Formula; Space group; System; Functional; Volume [Å³ per atom]
Zr5NiZn4; P4/mmm; -0.8% biaxial strain in the (001) plane; MACE-MPA-0 (machine-learned potential); 18